{"compound": "amorphous Ga-Zn oxide (Ga:Zn = 2:1)", "system": "O atom (bonded to 2 Ga and 1 Zn; 2.94 Å from the defect) at an O vacancy (charge +2; the missing O was bonded to 2 Ga and 2 Zn; nearest metals Ga at 2.2 Å, Zn at 2.4 Å, Ga at 2.4 Å, Zn at 2.7 Å and Zn at 2.8 Å)", "method": "r2SCAN", "remark": "such values missed their lab check; a learned potential made the glass", "¹⁷O QCC (C_Q) [MHz]": -5.59, "electric field gradient asymmetry parameter": 0.72}
{"compound": "a-In–Ga–Zn–O with cation ratio In:Ga:Zn = 1:1:4", "system": "O atom (bonded to 1 In, 1 Ga and 1 Zn; 3.22 Å from the defect) at an O vacancy (charge 0; the missing O was bonded to 1 In and 3 Zn; nearest metals Zn at 1.5 Å, Zn at 1.6 Å, Zn at 1.6 Å, In at 2.4 Å and Zn at 3.6 Å)", "method": "LAK on r2SCAN geometries", "remark": "such values missed their lab check; a learned potential made the glass", "¹⁷O QCC (C_Q) [MHz]": 3.32}
{"compound": "amorphous In-Ga-Zn oxide (In:Ga:Zn = 1:4:1)", "system": "O atom (bonded to 3 Ga; to 3 Ga and 1 Zn without the defect; 3.07 Å from the defect) at an O vacancy (charge +2; the missing O was bonded to 1 In, 1 Ga and 1 Zn; nearest metals Ga at 2.0 Å, Zn at 2.3 Å, In at 2.8 Å, Ga at 3.1 Å and Zn at 3.1 Å)", "method": "LAK on r2SCAN geometries", "remark": "such values missed their lab check; a learned potential made the glass; includes a lasting rearrangement of the glass", "¹⁷O QCC (C_Q) [MHz]": 5.46}
{"compound": "a-In–Ga–Zn–O with cation ratio In:Ga:Zn = 1:1:2", "system": "O atom (bonded to 2 Ga and 1 Zn; 2.83 Å from the defect) at interstitial H (charge -1; as H on metal; nearest metals Zn at 1.6 Å, Zn at 1.9 Å, Ga at 2.5 Å, Zn at 2.6 Å and Ga at 3.0 Å)", "method": "r2SCAN", "remark": "such values missed their lab check; a learned potential made the glass; usually not the lowest form at this charge", "¹⁷O QCC (C_Q) [MHz]": 4.17, "electric field gradient asymmetry parameter": 0.49}
{"compound": "glassy Ga2O3", "system": "O atom (neighbours Ga at 1.85 Å (which has 5 O), Ga at 1.89 Å (5 O), Ga at 1.97 Å (4 O); 2.64 Å from the defect) at interstitial H (charge -1; as H on metal; nearest metals Ga at 1.6 Å, Ga at 2.5 Å, Ga at 3.0 Å, Ga at 3.2 Å and Ga at 3.3 Å)", "method": "HSE06 on r2SCAN geometries", "remark": "such values missed their lab check; a learned potential made the glass; usually not the lowest form at this charge; includes a lasting rearrangement of the glass", "¹⁷O QCC (C_Q) [MHz]": 5.25, "electric field gradient asymmetry parameter": 0.04}
{"compound": "amorphous indium gallium oxide with an atomic In:Ga ratio of 3:1", "system": "O atom (bonded to 3 In; 3.36 Å from the defect) at an O vacancy (charge 0; the missing O was bonded to 3 In; nearest metals In at 1.6 Å, In at 2.2 Å, In at 2.6 Å, In at 2.8 Å and Ga at 3.0 Å)", "method": "r2SCAN", "remark": "such values missed their lab check; a learned potential made the glass", "¹⁷O QCC (C_Q) [MHz]": 4.61, "electric field gradient asymmetry parameter": 0.38}
{"compound": "amorphous indium zinc oxide with an atomic In:Zn ratio of 2:1", "system": "O atom (bonded to 3 In and 1 Zn; 3.99 Å from the defect) at an O vacancy holding one H (charge +1; as H on metal; the missing O was bonded to 3 In and 1 Zn; nearest metals In at 1.9 Å, In at 2.3 Å, In at 2.3 Å, Zn at 2.7 Å and In at 3.3 Å)", "method": "HSE06 on r2SCAN geometries", "remark": "such values missed their lab check; a learned potential made the glass", "¹⁷O QCC (C_Q) [MHz]": 2.85}
{"compound": "amorphous indium zinc oxide with an atomic In:Zn ratio of 1:1", "system": "O atom (bonded to 4 In; to 3 In without the defect; 3.82 Å from the defect) at interstitial H (charge -1; as a hydroxyl; nearest metals Zn at 2.6 Å, Zn at 2.6 Å, In at 2.7 Å, In at 2.7 Å and Zn at 3.0 Å)", "method": "r2SCAN", "remark": "such values missed their lab check; a learned potential made the glass; it may ionize in a larger cell; metals trap two of the electrons, and in HSE06 such forms are almost never as stable as charge +1; includes a lasting rearrangement of the glass", "¹⁷O QCC (C_Q) [MHz]": 4.16, "electric field gradient asymmetry parameter": 0.21}
{"compound": "amorphous gallium zinc oxide with an atomic Ga:Zn ratio of 1:2", "system": "O atom (bonded to 1 Ga and 3 Zn; 3.43 Å from the defect) at interstitial H (charge -1; as H on metal; nearest metals Zn at 1.6 Å, Ga at 2.9 Å, Zn at 3.0 Å, Zn at 3.2 Å and Ga at 3.4 Å)", "method": "r2SCAN", "remark": "such values missed their lab check; a learned potential made the glass; usually not the lowest form at this charge", "¹⁷O QCC (C_Q) [MHz]": 2.96, "electric field gradient asymmetry parameter": 0.40}
{"compound": "amorphous indium zinc oxide with an atomic In:Zn ratio of 1:3", "system": "O atom (bonded to 2 In and 2 Zn; 2.65 Å from the defect) at interstitial H (charge -1; as H on metal; nearest metals Zn at 1.7 Å, Zn at 1.8 Å, Zn at 2.4 Å, Zn at 3.0 Å and Zn at 3.3 Å)", "method": "r2SCAN", "remark": "such values missed their lab check; a learned potential made the glass; it may ionize in a larger cell; usually not the lowest form at this charge", "¹⁷O QCC (C_Q) [MHz]": -2.56, "electric field gradient asymmetry parameter": 0.86}
{"compound": "glassy In2O3", "system": "O atom (bonded to 4 In; 3.52 Å from the defect) at an O vacancy holding one H (charge -1; as H on metal; the missing O was bonded to 3 In; nearest metals In at 1.7 Å, In at 1.9 Å, In at 2.2 Å, In at 3.3 Å and In at 3.7 Å)", "method": "LAK on r2SCAN geometries", "remark": "such values missed their lab check; a learned potential made the glass; the structure isn't a minimum in HSE06; it may ionize in a larger cell; metals trap two of the electrons, and in HSE06 such forms are almost never as stable as charge +1; the sign means little, as η is near 1", "¹⁷O QCC (C_Q) [MHz]": 2.63}
{"compound": "amorphous indium gallium oxide with an atomic In:Ga ratio of 2:1", "system": "O atom (of a hydroxyl; neighbours In at 2.21 Å (which has 6 O), In at 2.27 Å (5 O), In at 2.33 Å (5 O); H at 0.973 Å; 0.97 Å from the defect) at interstitial H (charge -1; as a hydroxyl; nearest metals In at 2.6 Å, In at 2.6 Å, In at 2.8 Å, In at 2.9 Å and In at 3.3 Å)", "method": "LAK on r2SCAN geometries", "remark": "such values missed their lab check; a learned potential made the glass; metals trap two of the electrons, and in HSE06 such forms are almost never as stable as charge +1", "¹⁷O QCC (C_Q) [MHz]": -6.47, "electric field gradient asymmetry parameter": 0.45}